{"compound": "Al solute at the Cu Σ5(210)[001] STGB (fcc)", "system": "dopant on Cu site, 7.0 dopant atoms/nm²", "method": "r²SCAN", "d_min(Al-Cu) [Å]": 2.64, "net atomic charge of the Al solute from Bader analysis [e]": 1.40, "dilation normal to the GB plane relative to the clean GB [Å]": 0.23}